Simulation summary

CrMo2W [P4mm] by GGA-PBEsol -> elastic Debye temperature 436.7 K
W3Mo2Ni [Amm2] by GGA-PBEsol -> elastic Debye temperature 339.6 K
Cd2Mg2TeS3 [Cm] by r²SCAN -> elastic Debye temperature 236.9 K
MoTaN2 [P2] by r²SCAN -> elastic Debye temperature 613.4 K